Task: estimate the r²SCAN + SOC result for hole transport in praseodymium oxyiodide (PrOI) in P4/nmm, No. 129.
Answer: Seebeck coefficient at 900 K (doping 1e+18 per cm³) 731 μV/K, Seebeck coefficient at 900 K (doping 1e+19 per cm³) 533 μV/K, Seebeck coefficient at 900 K (doping 1e+20 per cm³) 337 μV/K and Seebeck coefficient at 900 K (doping 1e+21 per cm³) 154 μV/K

Q: What does r²SCAN + SOC give for hole transport in CuSbS<sub>3</sub> in R-3, No. 148 (remark: The undoped crystal's own electrons and holes change the coefficient by 10 μV/K or more up to 10¹⁸ per cm³ at 300 K, up to 10¹⁹ at 600 K and up to 10²⁰ at 900 K, and the second set's often at heavier doping and lower temperature too. Those values, of which some even have their sign reversed, hang on the gap, and on giving electrons and holes the same relaxation time. r2SCAN usually makes a gap too narrow. HSE06 gives these bands a gap of 0.86 eV)?
A: The Seebeck coefficient at 900 K (doping 1e+18 per cm³) is -51 μV/K, the Seebeck coefficient at 900 K (doping 1e+19 per cm³) is 8 μV/K, the Seebeck coefficient at 900 K (doping 1e+20 per cm³) is 285 μV/K and the Seebeck coefficient at 900 K (doping 1e+21 per cm³) is 166 μV/K.

Q: What does r²SCAN + SOC give for electron transport in C7H7CaNO6 in C2/c (remark: The electrons are so heavy that they may hop rather than move in bands, which the calculation assumes)?
A: The Seebeck coefficient at 900 K (doping 1e+18 per cm³) is -797 μV/K, the Seebeck coefficient at 900 K (doping 1e+19 per cm³) is -599 μV/K, the Seebeck coefficient at 900 K (doping 1e+20 per cm³) is -400 μV/K and the Seebeck coefficient at 900 K (doping 1e+21 per cm³) is -200 μV/K.

Task: estimate the r²SCAN + SOC result for n-type carriers in Pt<sub>3</sub>Bi<sub>2</sub>Se<sub>2</sub> in I2<sub>1</sub>3, No. 199 (remark: The undoped crystal's own electrons and holes change the coefficient by 10 μV/K or more up to 10²¹ per cm³ at 300 K, up to 10²¹ at 600 K and up to 10²¹ at 900 K, and the second set's often at heavier doping and lower temperature too. Those values hang on the overlap, and on giving electrons and holes the same relaxation time. r2SCAN can close a real gap. HSE06 gives these bands no gap).
Answer: Seebeck coefficient at 900 K (doping 1e+18 per cm³) -13 μV/K, Seebeck coefficient at 900 K (doping 1e+19 per cm³) -13 μV/K, Seebeck coefficient at 900 K (doping 1e+20 per cm³) -12 μV/K and Seebeck coefficient at 900 K (doping 1e+21 per cm³) -5 μV/K

Q: What does HSE06 + SOC give for electrons in CdSbS2Br in C2/m?
A: The Seebeck coefficient at 900 K (doping 1e+18 per cm³) is -640 μV/K, the Seebeck coefficient at 900 K (doping 1e+19 per cm³) is -442 μV/K, the Seebeck coefficient at 900 K (doping 1e+20 per cm³) is -245 μV/K and the Seebeck coefficient at 900 K (doping 1e+21 per cm³) is -48 μV/K.

Task: estimate the r²SCAN + SOC result for n-type carriers in ordered Mg<sub>0.5</sub>Zn<sub>0.5</sub>O in P3m1, No. 156.
Answer: Seebeck coefficient at 900 K (doping 1e+18 per cm³) -478 μV/K, Seebeck coefficient at 900 K (doping 1e+19 per cm³) -283 μV/K and Seebeck coefficient at 900 K (doping 1e+20 per cm³) -116 μV/K

Task: estimate the HSE06 + SOC result for n-type carriers in indium monofluoride (InF) in P4/nmm, No. 129.
Answer: Seebeck coefficient at 900 K (doping 1e+18 per cm³) -23 μV/K, Seebeck coefficient at 900 K (doping 1e+19 per cm³) -23 μV/K, Seebeck coefficient at 900 K (doping 1e+20 per cm³) -24 μV/K and Seebeck coefficient at 900 K (doping 1e+21 per cm³) -28 μV/K

Task: estimate the r²SCAN + SOC result for n-type carriers in ZrTi<sub>2</sub>Ni<sub>9</sub> in R-3m, No. 166 (remark: The undoped crystal's own electrons and holes change the coefficient by 10 μV/K or more up to 10²¹ per cm³ at 300 K, up to 10²¹ at 600 K and up to 10²¹ at 900 K, and the second set's often at heavier doping and lower temperature too. Those values, of which some even have their sign reversed, hang on the overlap, and on giving electrons and holes the same relaxation time. HSE06 gives these bands no gap).
Answer: Seebeck coefficient at 900 K (doping 1e+18 per cm³) 8 μV/K, Seebeck coefficient at 900 K (doping 1e+19 per cm³) 8 μV/K, Seebeck coefficient at 900 K (doping 1e+20 per cm³) 7 μV/K and Seebeck coefficient at 900 K (doping 1e+21 per cm³) 0 μV/K